DFT results

Compound  Symmetry  System  Functional  Result
tetragonal NbLi3O4  I4/mmm, No. 139  at p = 9 GPa  DSH  calculated E_gap 3.35 eV
tetragonal In2HgTe4  P-42m, No. 111  -  HSE06  highest Gamma-point phonon wavenumber of the calculated cell 177.3 cm^-1